Computed values

AgCuHgSnTe4 (I-4) by derived from Boltzmann transport at a constant relaxation time (r2SCAN's bands fitted to HSE06's, with spin-orbit coupling), and from Boltzmann transport with scattering in proportion to the density of states (r2SCAN's bands fitted to HSE06's, with spin-orbit coupling) => zero-doping Seebeck coefficient α at room temperature on which the constant-τ and τ⁻¹ ∝ DOS models agree -164 uV/K